β-Ge3N4 (space group P63/m) was studied in DFT-r2SCAN, where its net moment equals 0.0 μB per atom.
Ir4Ge3Sb6Te3 (space group R-3) was studied in DFT-r2SCAN, where its net moment equals 0.0 μB per atom.
Sc3TaN4 (space group Cmmm) was studied in DFT-r2SCAN, where its net moment equals 0.0 μB per atom.
Within DFT-r2SCAN, PaRhSn (space group F-43m) is found to have a net moment of 0.0 μB per atom.
Ni3B (space group R-3c) was studied in DFT-PBEsol, where its net moment equals 0.0 μB per atom.
Within DFT-r2SCAN, Tb4CuAl12 (space group Im-3m) (remark: 4f moments left out) is found to have a net moment of 0.0 μB per atom.
Within DFT-r2SCAN, Zr3BeB5 (space group P-6m2) is found to have a net moment of 0.0 μB per atom.
FeAuO2 (space group P41212) was studied in r²SCAN+U, where its net moment equals 0.0 μB per atom.
Within DFT-PBEsol, Bi3Rh3O11 (space group Pn-3) (remark: the magnetic order is undecided) is found to have a net moment of 0.1 μB per atom.
CoBeAl3 (space group Cmcm) was studied in DFT-r2SCAN, where its net moment equals 0.0 μB per atom.
Within r²SCAN+U, Y8Cu7MgO20 (space group P1) (remark: the magnetic order is undecided) is found to have a net moment of 0.0 μB per atom.
Hg2AsP3 (space group Pc) was studied in r²SCAN+rVV10, where its net moment equals 0.0 μB per atom.
NaSnTe2 (space group R-3m) was studied in r²SCAN+rVV10, where its net moment equals 0.0 μB per atom.
HgAuTe5 (space group R3m) was studied in r²SCAN+rVV10, where its net moment equals 0.0 μB per atom.
Within r²SCAN+U, WMoO6 (space group C2) is found to have a net moment of 0.0 μB per atom.
Within DFT-r2SCAN, Bi3S4Cl (space group P21/m) is found to have a net moment of 0.0 μB per atom.